Within PBEsol on HSE06 geometries, an O vacancy (charge 0; 0.8 Å into the monoclinic HfO2 from the interface; nearest its centre are Hf at 1.7 Å, Hf at 1.8 Å and O at 2.5 Å) in a stack of m-HfO₂(001) on a-SiO₂ (remark: atoms' shifts narrowly missed their lab check; one small model of the interface) is found to have a defect-induced initial-state ΔE_B(Hf 4f) for one atom at a distance of 1.7 Å from the defect center of 0.00 eV, a defect-induced initial-state ΔE_B(Hf 4f) for one atom at a distance of 1.8 Å from the defect center of 0.32 eV, a defect-induced initial-state ΔE_B(O 1s) for one atom at a distance of 2.5 Å from the defect center of 0.32 eV, a defect-induced initial-state ΔE_B(O 1s) for one atom at a distance of 2.8 Å from the defect center of 0.20 eV, a mean initial-state O 1s core-level shift (CLS) in binding energy due to the defect for 2 atoms at 2.9 Å from its centre (lower in value of 2 inequivalent sets there) of 0.07 eV and a defect-induced O 1s core-level binding energy shift (initial-state approximation, single atom at 2.9 Å from the defect centre, higher-valued of 2 groups there) of 0.18 eV.
Within r²SCAN+rVV10//rev-vdW-DF2, the reaction NiCp(NO)* → Ni(Cp)* + NO* on Ni-terminated δ-Ni2Si(100) (axes b < a < c) precovered with 4.8 I per nm² (1.05 nm² cell) (remark: the same calculation in rev-vdW-DF2 missed its lab check on clean surfaces' barriers; no saddle was found on the path; it binds differently on the clean surface) is found to have an adsorbate-induced change in the proposed pathway's maximum energy with respect to the clean surface (gas reference) of 1.11 eV.
the reaction H2* + Cl* → HCl* + H* on Si-terminated PtSi(011) (axes b < a < c) precovered with 6.3 Cl per nm² (1.58 nm² of surface per periodic cell) was studied in r²SCAN+rVV10//rev-vdW-DF2 (remark: the same calculation in rev-vdW-DF2 missed its lab check on clean surfaces' barriers; the layer rearranges into a higher form than its reference, and a lower one may exist), where its barrier height from the separately adsorbed reactants equals 0.69 eV.
Al on Si's site next to C on Si's site in 4H-SiC [P63mc] (4H polytype, charge 0, spin 1/2, on the quasi-cubic site of Si and the quasi-cubic site of Si, about C1 symmetry, nucleus: Si with 4 C at 1.86 to 1.94 Å, 1.94 Å from the atom with the most spin) was studied in HSE, where its spin-up minus spin-down electron count in the atom's Voronoi cell equals 0.002 electrons, its l = 0 projected spin population in the atom's PAW sphere equals -0.003 electrons, its integrated p spin density inside the atomic PAW sphere equals -0.005 electrons and its integrated d spin density inside the atomic PAW sphere equals 0.008 electrons.